Simulation summary

Calculations on ScGe2 [I4_1/amd] with r2SCAN yield a Sc 3d partial density of states at the Fermi level per eV per Sc atom of 0.56, a Ge 4s partial density of states at the Fermi level per eV per Ge atom of 0.031 and a Ge 4p partial density of states at the Fermi level per eV per Ge atom of 0.27.
Calculations on AcHI [R-3m] with r2SCAN+rVV10 yield an Ac 6d partial density of states at the Fermi level per eV per Ac atom of 0.33, an Ac 5f partial density of states at the Fermi level per eV per Ac atom of 0.034, a H 1s partial density of states at the Fermi level per eV per H atom of 0.001 and an I 5p partial density of states at the Fermi level per eV per I atom of 0.008.
Calculations on Mg3Ni2In [Fd-3m] with r2SCAN yield a Ni 3d partial density of states at the Fermi level per eV per Ni atom of 0.62, an In 5s partial density of states at the Fermi level per eV per In atom of 0.083 and an In 5p partial density of states at the Fermi level per eV per In atom of 0.52.
With r2SCAN, we obtain for Tb2Mg [I4/mmm] a Tb 5d partial density of states at the Fermi level per eV per Tb atom of 1.08.
With r2SCAN, we obtain for CaLa3In12 [P4/mmm] a Ca 3d partial density of states at the Fermi level per eV per Ca atom of 0.54, a La 5d partial density of states at the Fermi level per eV per La atom of 0.70, a La 4f partial density of states at the Fermi level per eV per La atom of 0.16, an In 5s partial density of states at the Fermi level per eV per In atom of 0.12 and an In 5p partial density of states at the Fermi level per eV per In atom of 0.37.
Calculations on Pd6In2P [P-62m] with r2SCAN yield a Pd 4d partial density of states at the Fermi level per eV per Pd atom of 0.22, an In 5s partial density of states at the Fermi level per eV per In atom of 0.095, an In 5p partial density of states at the Fermi level per eV per In atom of 0.32 and a P 3p partial density of states at the Fermi level per eV per P atom of 0.43.
Calculations on PtZr6Br15 [Im-3m] with r2SCAN+rVV10 yield a Pt 5d partial density of states at the Fermi level per eV per Pt atom of 1.04, a Zr 4d partial density of states at the Fermi level per eV per Zr atom of 1.42 and a Br 4p partial density of states at the Fermi level per eV per Br atom of 0.049.
With r2SCAN, we obtain for NdIrP [I41md] a Nd 5d partial density of states at the Fermi level per eV per Nd atom of 0.53, an Ir 5d partial density of states at the Fermi level per eV per Ir atom of 0.57 and a P 3p partial density of states at the Fermi level per eV per P atom of 0.37.
With r2SCAN, we obtain for CoRh6Pt5 [Immm] a Co 3d partial density of states at the Fermi level per eV per Co atom of 0.71, a Rh 4d partial density of states at the Fermi level per eV per Rh atom of 1.39 and a Pt 5d partial density of states at the Fermi level per eV per Pt atom of 0.92.
With r2SCAN, we obtain for NaPt3O4 [Pm-3n] a Pt 5d partial density of states at the Fermi level per eV per Pt atom of 0.27 and an O 2p partial density of states at the Fermi level per eV per O atom of 0.030.
Calculations on Hf4CoPt [I422] with r2SCAN yield a Hf 5d partial density of states at the Fermi level per eV per Hf atom of 0.83, a Co 3d partial density of states at the Fermi level per eV per Co atom of 0.52 and a Pt 5d partial density of states at the Fermi level per eV per Pt atom of 0.15.
Calculations on Sc5Se7 [C2/m] with r2SCAN yield a Sc 3d partial density of states at the Fermi level per eV per Sc atom of 0.49 and a Se 4p partial density of states at the Fermi level per eV per Se atom of 0.027.